First-principles data

At the r2SCAN meta-GGA level, CrP2 (chromium diphosphide) in C2/m shows a density of states N(E) averaged over approximately EF ± 0.2 eV of 0.209 states/eV per atom.

According to BLYP, InO (indium(II) oxide) in I4/mmm has a Hill-averaged shear modulus GH of 22.60 GPa, a VRH Young's modulus of 61.35 GPa and a polycrystalline Poisson's ratio ν (Hill average) of 0.357.